Calculated properties

1. Ba4BiSe2 in I41/amd, no. 141, zirconium dopant on a barium site (Zr(Ba)), substitution level 1/16: DFT (PBEsol) substitution energy E_sub 2.8 eV
2. Li2RhGa in F-43m, no. 216, neutral rhodium on the gallium site (Rh(Ga)), periodic cell with 32 atoms: vdW-DF DOS within ~0.4 eV of EF 0.406 states/eV per atom
3. cubic gallium arsenide, ruthenium dopant on a gallium site (Ru(Ga)), substitution level 1/16: AK13 calculated width of the largest electronic gap close to EF 0.611 eV, calculated HOMO-LUMO gap 0.000 eV; vs measured: undoped GaAs (cubic, F-43m): band gap 1.35 eV
4. Ti3Ni4As4 in I-42m, neutral Ni-on-Ti antisite (site 2 of 2), 33-atom cell, from the pure elements: r²SCAN+rVV10 (remark: doubtful: it includes the strain energy of another functional's geometry) formation enthalpy 3.5 eV